Simulation summary

(100)-oriented tetragonal Eu1 F1 Sb1 Zn1 surface (space group P4/nmm, No. 129), 8.5 Å thick film | GGA-PBEsol | magnetic moment 1.75 μB/atom
trigonal Cu1 Ga4 (space group P3_121, No. 152) | GGA-PBEsol | theoretical band gap 0.00 eV